First-principles data

## Y3Zn (P4/mmm)
MS-B86bl results
V/N: 29 Å3/atom

## La2Ag2O5 (C2/m, #12)
HSE12s results
V/N: 15 Å3/atom

## Zn4AlGa3P4O4 (P1, #1)
r2SCAN results
V/N: 16 Å3/atom

## BaRhSi2 (R-3m, #166)
PET-OMAD-S (machine-learned potential) results
V/N: 21 Å3/atom

## Y2O2Se (P-3m1, #164)
AM05 results
V/N: 17 Å3/atom

## Mg2Hf2AsP3 (Pm)
HSE06 results
V/N: 19 Å3/atom

## TaB4 (P63/mmc, #194)
PBEsol results
V/N: 9 Å3/atom

## Mg2SSe (I-42d, #122)
PBEsol results
V/N: 24 Å3/atom